First-principles data

HfC (Fm-3m), Fe migration by the vacancy mechanism, on C's site, paired with a vacancy of C / optB86b-vdW on r2SCAN geometries / μ(Fe) at the transition state: 1.12 μB
Ti5Si3 (#193), iron diffusing by the vacancy mechanism, substituting for Ti, as a complex with a vacant Ti site / PBEsol on r2SCAN geometries / μ(Fe) at the transition state: 0.9 μB